Al4Au3IrLa2 (C222, no. 21); r2SCAN; lattice constant a: 6.192 Å; cell parameter along the b axis: 6.239 Å; unit-cell edge length c: 10.47 Å
Cu2AgMg (I-4m2, no. 119); r2SCAN+SOC; DOS within ~0.4 eV of E_F: 0.282 states/eV per atom